With r²SCAN, we obtain for the (20-25) facet of Fe6Co in R-3m a surface energy γ of 2.78 J/m². With r²SCAN, we obtain for the (131) surface of Y3SnTe2 in C2/c a surface energy γ of 0.54 J/m².